Calculations on diffusion of Cu along the coincidence interface between Ir(111) and Ti-terminated TiN(111) (16:13 heterointerface supercell, azimuthal angle 13.9°, misfit strain of 0.8% and 0.8% accommodated in TiN) with RPBE (remark: the same calculation in r2SCAN missed its lab check; an idealized interface; metastable, as the host can rebuild around the defect) yield an energy of substitutional Cu paired with an Ir-site vacancy, relative to the lowest-energy Cu state there of 1.17 eV.